211 MAX phase V₂AlC, under uniaxial strain of -1.2% in the [112̄0] direction | DFT-LDA | density of states within about 0.2 eV of the Fermi level: 0.531 states/eV per atom | energy relative to the unstrained cell: 1.766 meV/atom | uniaxial stress, positive in tension: -4.043 GPa
CSi₅ (space group Imm2, No. 44), pressurized to 2 GPa | DFT-LDA | density of states within about 0.2 eV of the Fermi level: 0.082 states/eV per atom
Nb₂CN (space group Imm2, No. 44) | r²SCAN | density of states within about 0.2 eV of the Fermi level: 0.500 states/eV per atom | mean Fermi velocity: 3.516 10⁵ m/s
NaNiSe2 (space group C2/c) | GGA-PBE | density of states within about 0.2 eV of the Fermi level: 0.665 states/eV per atom
Hf₂MoN₃ (space group P3̄m1, No. 164) | GGA-PBE | density of states within about 0.2 eV of the Fermi level: 0.458 states/eV per atom
PtInAl (space group F-43m), +2.4% biaxial strain in the (001) plane | GGA-PBE | density of states within about 0.2 eV of the Fermi level: 0.398 states/eV per atom | mean Fermi velocity: 10.48 10⁵ m/s | energy relative to the unstrained cell: 8.791 meV/atom | mean in-plane stress, positive in tension: 2.944 GPa
HfSnSe₄ (space group P4/mmm, No. 123), pressurized to 1 GPa | PW91 | density of states within about 0.2 eV of the Fermi level: 0.563 states/eV per atom
CuCo₂BiO₄ (space group C2/m, No. 12), pressurized to 10 GPa | DFT-LDA (remark: doubtful) | density of states within about 0.2 eV of the Fermi level: 0.319 states/eV per atom